Simulation summary

When cubic Cr₇Sn (Pm3̄) (on the lattice of Cr7Ge) is calculated with LDA, the calculated band gap is 0.00 eV.
When hcp Fe (P63/mmc) (+3.6% shear strain between [11-20] and [1-100]) is calculated with r2SCAN, the calculated band gap is 0.00 eV. Experiment gives unstrained Fe (Im-3m) a band gap of 0 eV (a metal, no gap).
When LaPtGaN (P4/nmm) is calculated with r2SCAN, the calculated band gap is 0.00 eV.
When hexagonal Ti₂MoCu₆ (P6/mmm) (at 4.5 GPa) is calculated with r2SCAN, the calculated band gap is 0.00 eV.
When tetragonal Y₂CoNi₄Si₃ (P4̄m2) (+1% uniaxial strain along [100]) is calculated with r2SCAN, the calculated band gap is 0.00 eV.
We ran TPSS on orthorhombic Ti₄Ag₃Au₅ (Imm2) and found that its calculated band gap is 0.00 eV.
When Pt2GeSi (Pmc21) is calculated with WC, the calculated band gap is 0.00 eV.
We ran HSE06 on tetragonal YCo₂Si₂ (I4/mmm) and found that its calculated band gap is 0.00 eV.
We ran r2SCANh on trigonal In₂Al₄As₅Bi (P3m1) (-0.75% biaxial strain in the (0001) plane) and found that its calculated band gap is 0.73 eV.
When orthorhombic AgCuAu₂Sn₂ (Immm) is calculated with PBEsol, the calculated band gap is 0.00 eV.
When tetragonal CdAs₂ (cadmium diarsenide) (I4₁22) (+1.6% biaxial strain in the (100) plane, other dimensions held) is calculated with LDA, the calculated band gap is 0.00 eV. In the lab, unstrained CdAs2 (tetragonal, I4122) shows a band gap of 1.0 eV.
When ZnGaAsS (R3m) (-1.6% biaxial strain in the (0001) plane) is calculated with r2SCANh, the calculated band gap is 1.94 eV.